DFT results

DFT-PBEsol run on cubic CoSi in P213, No. 198, F-for-Si substitution (F(Si)) (remark: it's magnetic in only some functionals) finished: local magnetic moment of the F defect atom along the cell's = 0.00 μB